formula	symmetry	system	method	remark	result	observed
In2P2S2Te5Se	P1, No. 1	-	PET-OMAD-S+D3(BJ) (machine-learned potential)	-	G_H 11.85 GPa; VRH Young's modulus 30.98 GPa; frequency of the highest optical mode at Γ in the computed cell 500.1 cm-1; mixing enthalpy with respect to P1 InPSSe3 and P1 InPSTe3 9.059 meV atom⁻¹; VRH Poisson's ratio 0.307; aggregate compressional wave velocity V_P 2.815 km/s	-
ZnCdAu2	P4/mmm, No. 123	-	LAK	-	average DOS within approximately ±0.2 eV of the Fermi level 0.229 states/eV per atom	-
ZnCdMg2O4	I-42m, No. 121	-	r2SCAN	without LO-TO splitting	top zone-centre optical mode 532 cm-1	-
Zn2AuLa	R3m, No. 160	-	WC	-	average DOS within approximately ±0.2 eV of the Fermi level 0.891 states/eV per atom; avg. Fermi velocity v_F 3.721 10⁵ m/s	-
SrBaLi2Sb2	P-3m1, No. 164	-	HSE06	-	formation energy from the elements -1.10 eV atom⁻¹	-
Au8SnSi	P-42m	-	r2SCAN	doubtful: the cell and its end members may not have kept one structure	mixing enthalpy with respect to I-42m Au4Si and I-42m Au4Sn 11.09 meV atom⁻¹	-
Al3Pd2Sc3Si	P-62m, No. 189	-	r2SCAN	-	formation energy from the elements -0.77 eV atom⁻¹	-
Al4SbN3	P21	-	PBEsol	-	atomic volume 14.3 Å³/atom	-
Sn6NiCoRe4	Immm, No. 71	-	HSE03	-	average DOS within approximately ±0.4 eV of the Fermi level 0.338 states/eV per atom	-
Sc2MgSe4	I-42m, No. 121	-	r2SCAN	-	lowest optical phonon frequency at Γ (imaginary shown as negative) 66.48 cm-1; mean clamped-ion dielectric constant 4.926; zero-frequency electronic refractive index (directional average) 2.219; n_e − n_o -0.114	-
Pd3Si2	R-3m, No. 166	biaxial ε_∥ = -1.2%, (0001) plane	PBEsol	doubtful	ΔE vs. the undeformed cell 3.510 meV atom⁻¹	-
Ag3Ni	P4/mmm, No. 123	-	r2SCAN	-	formation energy from the elements 0.18 eV atom⁻¹	-
Rh2CuGa	Fm-3m	-	PBEsol	without LO-TO splitting	top zone-centre optical mode 238 cm-1	-
Sc3InB4	Pmmm	-	r2SCAN+SOC	-	average DOS within approximately ±0.2 eV of the Fermi level 0.350 states/eV per atom	-
In4As3Sb	R3m, No. 160	biaxially strained by -1.5% in the (0001) plane, cell otherwise fixed	PBEsol	without LO-TO splitting	top zone-centre optical mode 221 cm-1	-
GaAlAs2	P3m1	+0.5% biaxial strain in the (0001) plane	r2SCAN	-	out-of-plane strain normal to (0001) -0.190 %	-
Mg2LaTaO6	P21/c	-	r2SCAN	doubtful	CBM effective mass 1.64 m0	-
scheelite-type VLuO4	I41/a, No. 88	+1.5% shear, axes [100] and [001]	r2SCAN	-	static dielectric constant 15.9	-
AgPd2Zr	I4/mmm, No. 139	-	LDA	-	formation energy from the elements -0.61 eV atom⁻¹	-
InGaAlSb3	P3m1	-	PET-OMat-S (machine-learned potential)	without LO-TO splitting	top zone-centre optical mode 301 cm-1	-
PbIrZrLi	F-43m, No. 216	constrained to the LiZrIrSn lattice	r2SCAN	-	avg. NN distance r_NN 2.796 angstrom; mean distance between the lead site and the 8 closest atoms 2.796 angstrom	-
HgCu2Br2ClI	P1, No. 1	-	GFN1-xTB (tight binding)	doubtful	m_h* (harmonic average over directions) 4.137 m0	-
SnCdCuAgTe4	I-4, No. 82	-	MACE-MPA-0 (machine-learned potential)	-	G_H 12.46 GPa; VRH Young's modulus 33.65 GPa; elastic stiffness c11 47.87 GPa; elastic stiffness c12 34.21 GPa; elastic stiffness c13 32.15 GPa; elastic stiffness c33 45.17 GPa	-
Ga7P3As3Sb	R3m	+2.4% uniaxial strain along [0001], other dimensions held	r2SCAN	-	lowest optical phonon frequency at Γ (imaginary shown as negative) 36.14 cm-1	-
PtMoW2	P4/mmm, No. 123	-	HSE06	without LO-TO splitting	top zone-centre optical mode 227 cm-1	-
wurtzite MgSe	-	biaxially strained by -4.5% in the (10-10) plane, cell otherwise fixed	r2SCAN+rVV10	-	calculated E_g (direct) 3.655 eV	unstrained MgSe (zinc blende, F-43m): band gap 4.05 eV (300 K)
AlTaTiC	P-6m2, No. 187	-	PBEsol+DMFT	-	maximum dynamically screened moment of a d shell in the paramagnetic state 0.053 μB; maximum short-time (τ = 0) d-shell moment 1.550 μB; quasi-particle mass in units of the bare band mass 1.069	-
NbTlNa2O4	I-42m, No. 121	-	AM05	-	lowest optical phonon frequency at Γ (imaginary shown as negative) -31.12 cm-1; mean clamped-ion dielectric constant 3.783; zero-frequency electronic refractive index (directional average) 1.945; n_e − n_o -0.053	-
I	P2/c, No. 13	biaxial ε_∥ = +1%, (001) plane	rVV10	-	longest I–neighbour distance in the first coordination sphere 3.004 angstrom; out-of-plane strain normal to (001) -1.228 %	-
Hf2NbRh6Zn3	Immm	-2.25% uniaxial strain along [010], other dimensions held	r2SCAN	without LO-TO splitting	top zone-centre optical mode 235 cm-1	-
Ba3PtAu2P3	R32	-	r2SCAN	-	lowest optical phonon frequency at Γ (imaginary shown as negative) 63.74 cm-1	-
Zn2Cd2MgTe5	R3m, No. 160	-	evGW0@r2SCAN	-	calculated E_g (direct) 2.001 eV	-